DFT results

Formula & System & Functional & Remark & Result \\
\hline
uncharged 180-degree domain wall in monolayer SnGeS$_{2}$ with the SnS structure (Sn and S below, Ge and S above) & started between two rows, two walls per 6 cells & DFT (PBEsol) & not checked against measurements; the wall may be at a saddle, and functionals differ widely & wall energy (negative if stripes are preferred) 42.92 meV/Å; peak polar displacement between the walls as a share of the uniform layer's 0.97 \\
monolayer of SnS-type GeSe containing an uncharged 180° domain wall & at +4% strain along the armchair axis with the other axis held, started on a row with an upper metal, two walls per 10 cells & r2SCAN+rVV10 & not checked against measurements; the wall may be at a saddle, and functionals differ widely & wall energy (negative if stripes are preferred) 201.68 meV/Å; wall width (from the steepest gradient between rows) 4.2 Å; peak polar displacement between the walls as a share of the uniform layer's 1.08 \\
uncharged 180° domain wall in an SnS-type monolayer of Ge2STe (Ge and S above, Ge and Te below) & started on a row with an upper metal, two walls per 10 cells & r2SCAN+rVV10 & not checked against measurements; the wall may be at a saddle, and functionals differ widely & wall energy (negative if stripes are preferred) 158.70 meV/Å; wall width (from the steepest gradient between rows) 5.8 Å; peak polar displacement between the walls as a share of the uniform layer's 1.07 \\